Calculated properties

Within r2SCAN+rVV10, tetragonal AgCd2AlSe4 [I-42m] is found to have a bulk modulus B0 of 57 GPa.

CsZn4As3 [P4/mmm] was studied in r2SCAN, where its bulk modulus B0 equals 38 GPa.

tetragonal TiAgZnIn [P4mm] was studied in r2SCAN, where its bulk modulus B0 equals 101 GPa.

Within r2SCAN, rhombohedral Rb3(CO3)F [R-3c] is found to have a bulk modulus B0 of 29 GPa.

Within r2SCAN, tetragonal CuAgZn5 [P4/mmm] is found to have a bulk modulus B0 of 98 GPa.

TaRh3Ga2 [P4/mmm] was studied in r2SCAN, where its bulk modulus B0 equals 233 GPa.

MnCo4Al5 [P4/mmm] was studied in r2SCAN, where its bulk modulus B0 equals 150 GPa.

VO(PO4) [P4/n] was studied in r2SCAN+rVV10, where its bulk modulus B0 equals 50 GPa.

Within r2SCAN, tetragonal Ba2ZnGa7 [P-4m2] is found to have a bulk modulus B0 of 54 GPa.

Within r2SCAN, hexagonal Ti4GeC2S [P-6m2] is found to have a bulk modulus B0 of 174 GPa.

Within r2SCAN, rhombohedral SrCoNi2 [R-3m] is found to have a bulk modulus B0 of 73 GPa.

monoclinic La3PtGa3 [C2/m] was studied in r2SCAN, where its bulk modulus B0 equals 60 GPa.

tetragonal Pd5BiAs [P4/mmm] was studied in r2SCAN, where its bulk modulus B0 equals 140 GPa.

cubic Cr4Al13Si4 [F-43m] was studied in r2SCAN, where its bulk modulus B0 equals 121 GPa.

trigonal SrCo2F6 [P-31m] was studied in r2SCAN+U, where its bulk modulus B0 equals 75 GPa.

monoclinic Rb3Ca2BiO6 [C2/m] was studied in r2SCAN, where its bulk modulus B0 equals 74 GPa.

Ni21Si2B6 [Fm-3m] was studied in r2SCAN, where its bulk modulus B0 equals 250 GPa.

Within r2SCAN+rVV10, monoclinic C17H18O2 [P21] is found to have a bulk modulus B0 of 12 GPa.

YScRh2 [Fm-3m] was studied in r2SCAN, where its bulk modulus B0 equals 131 GPa.

Within r2SCAN, tetragonal CaY4Pt5 [P4/mmm] is found to have a bulk modulus B0 of 104 GPa.

Within r2SCAN, tetragonal Mg3NiAg2 [P4/mmm] is found to have a bulk modulus B0 of 77 GPa.

Within r2SCAN, monoclinic MnGa2AlS6 [C2/c] is found to have a bulk modulus B0 of 80 GPa.

Within r2SCAN, tetragonal Sr2Pt4AlGe3 [P-4m2] is found to have a bulk modulus B0 of 110 GPa.

MnCoGa [I4mm] was studied in r2SCAN, where its bulk modulus B0 equals 157 GPa.

Within r2SCAN, InMoSbO6 [P42nm] is found to have a bulk modulus B0 of 211 GPa.

Within r2SCAN, monoclinic Ca2Mg3Au2 [C2/m] is found to have a bulk modulus B0 of 49 GPa.

hexagonal Y3RuGa3Sn2 [P-62m] was studied in r2SCAN, where its bulk modulus B0 equals 78 GPa.

Within r2SCAN+U+rVV10, NiF3 [C2/m] is found to have a bulk modulus B0 of 38 GPa.

Within r2SCAN, tetragonal HfPd4Al5 [P4/mmm] is found to have a bulk modulus B0 of 156 GPa.

Within r2SCAN+rVV10, monoclinic P2Se3 [P21/c] is found to have a bulk modulus B0 of 19 GPa.

Within r2SCAN, tetragonal La2Ni3RuGe4 [P-4m2] is found to have a bulk modulus B0 of 127 GPa.

tetragonal Cu2InGa3 [P-4m2] was studied in r2SCAN, where its bulk modulus B0 equals 84 GPa.